{"formula": "clean GaAs(001) with the c(4×4)β reconstruction", "case": "reaction CCl4(g) → CCl3* + Cl* (dissociative adsorption) at the two atoms of one dimer (bare As and bare As), the dimer is the middle one of its block, 1.28 nm² cell", "xc": "transition-state theory on r2SCAN+rVV10", "remark": "this method missed its lab check on barriers; its electronic state is in doubt; the path was followed in a higher electronic state; the saddle may be that of another motion", "decadic logarithm of the rate per available site in 1/s, from the gas phase over the barrier, at 1 Torr and 400 °C": -3.0, "decadic logarithm of the rate per available site in 1/s, from the gas phase over the barrier, at 1 Torr and 550 °C": -1.8, "decadic logarithm of the rate per available site in 1/s, from the gas phase over the barrier, at 1 Torr and 700 °C": -1.0, "log10 k (s⁻¹) for barrier crossing from the adsorbed state, 400 °C": 4.8, "log10 k (s⁻¹) for barrier crossing from the adsorbed state, 550 °C": 6.4, "log10 k (s⁻¹) for barrier crossing from the adsorbed state, 700 °C": 7.4}
{"formula": "gallium zinc oxide (amorphous, 1 Ga per 5 Zn)", "case": "hydroxyl's O at interstitial H (charge -1; with two electrons trapped on metals)", "xc": "r2SCAN meta-GGA", "remark": "such values missed their lab check; a learned potential made the glass; some sites may ionize in a larger cell; most sites include a lasting rearrangement of the glass; most sites are probably less stable than at charge +1", "¹⁷O NMR quadrupolar coupling magnitude abs(C_Q), averaged over 30 sites [MHz]": 5.31, "lowest absolute value of C_Q(¹⁷O) across 30 sites [MHz]": 2.66, "maximum magnitude of the ¹⁷O quadrupolar coupling constant C_Q over 30 sites [MHz]": 7.24, "1σ spread in the magnitude of C_Q(¹⁷O) across 30 sites [MHz]": 1.12, "site-averaged magnitude of C_Q for ¹⁷O coordinated to 1 Ga and 1 Zn (5 sites) [MHz]": 5.95, "site-averaged magnitude of C_Q for ¹⁷O coordinated to 1 Ga and 2 Zn (3 sites) [MHz]": 5.44}